When the gas-phase reaction NI2 → NI + I is calculated with PBE0-D3(BJ), the length of the N-I bond to the dissociating ligand before dissociation is 2.020 Å, the total Wiberg-Mayer bond order to the leaving ligand is 1.17, the k_rel (relaxed force constant) of the bond undergoing dissociation is 229 N/m, the Bader charge of the leaving ligand in the reactant is 0.35 e and the electronic bond dissociation energy without fragment relaxation is 160 kJ mol⁻¹.